DFT-r2SCAN run on wurtzite gallium nitride, Al-N pair (Al_Ga–N_i), charge +2, C1 symmetry, local vibrational mode: the 6th highest of 8, mostly of atoms other than the defect's N and Al, in a phonon gap finished: squared amplitude of the normalized mass-weighted eigenvector on one N atom at a distance of 1.18 Å from the defect N = 0.82
DFT-r2SCAN run on silicon-I, Pt-Li pair (Pt_Si–Li_i), charge -1, Cs symmetry, local vibrational mode: the only one, mainly a stretch of Si-Li (remark: the ground state's spin is unsure) finished: kinetic energy distribution (KED) fraction for one silicon atom 2.47 Å from the defect's lithium = 0.40, kinetic energy fraction of the mode localized on a Si atom near the defect = 0.18, mode kinetic energy fraction on the defect Li = 0.14, kinetic energy distribution (KED) fraction for one silicon atom 2.64 Å from the defect's lithium = 0.05, squared amplitude of the normalised mass-weighted eigenvector on a Si atom 2.45 Å from the defect Li, larger of 2 such values = 0.04, fraction of the mode's kinetic energy on a Si atom 2.45 Å from the defect's Li atom (smaller fraction of 2 such atoms) = 0.02